r2SCAN meta-GGA gives a Ga atom (bonded to 4 O at 1.83 to 1.88 Å) (the higher in coupling of 2 such) in amorphous phase of InGaZnO4 (3 K/ps quench) (defect-free, quenched sample 7) (remark: such values missed their lab check; a learned potential made the glass) a quadrupole coupling C_Q of ⁷¹Ga of 18.4 MHz and a field-gradient asymmetry η of 0.42.